Calculated properties

With HSE06, we obtain for the Ga_Si–Zr_Si complex in α-quartz SiO₂ (net spin 1 μB at charge 0 and 0 μB at charge -1) (remark: the pair isn't bound at some charges; such values missed their lab check) a lattice relaxation energy in charge state 0, starting from the relaxed structure of charge state -1 of 1.15 eV, an electron–phonon coupling strength (Huang–Rhys factor) in charge state 0, from the geometry of charge state -1 of 38, an effective phonon frequency ħΩ for charge state 0 in the 0/-1 configuration coordinate diagram of 23 meV, a lattice relaxation energy in charge state -1, starting from the relaxed structure of charge state 0 of 1.63 eV, an electron–phonon coupling strength (Huang–Rhys factor) in charge state -1, from the geometry of charge state 0 of 51 and an effective phonon frequency ħΩ for charge state -1 in the 0/-1 configuration coordinate diagram of 27 meV.

With r2SCAN+rVV10, we obtain for the etch step (*N)2SiF2 + CH3F(g) → (*N)SiF3 + *N(CH3) (CH3F breaking the Si-N back bond; once the site has reacted with 1 HF; the site also has a dative bond to *NH2) on F/NH-terminated β-Si₃N₄(0001) (6.0 F/nm², 6.0 NH/nm²) (1.50 nm² cell) a d(Si–F) of the new bond in the product of 1.66 Å and a d(N–C) of the new bond in the product of 1.53 Å.

With TASK on r2SCAN geometries, we obtain for strontium-doped R3m InGaZnO₄ with a dopant concentration of 1.4×10²¹ cm⁻³ (11.1% of the zinc sites) (crystal with Ga and Zn in separate layers, periodic array of neutral dopants, at the undoped r2SCAN lattice, no spin-orbit coupling) (remark: not checked against measurements) a ΔEV on doping (host-core aligned) of -0.075 eV, a spectral weight retained by the valence band edge of 85 %, a Sr character of the VBM of 0.6 %, a dopant-induced CB edge shift (host-core reference) of 0.086 eV, a Bloch spectral weight of the CB edge of 95 % and a Sr character of the CBM of 0.4 %.

With G0W0 from r2SCAN + r2SCAN relaxation energies, we obtain for Rh_Ga in luzonite-type Ga₃AlAs₄ (an ordered alloy) (remark: less sure for a partly filled d or f shell; a charge may not be stable; not converged with the cell's size; not checked against measurements) a (2+/+) defect level above the top of the valence band of 0.17 eV.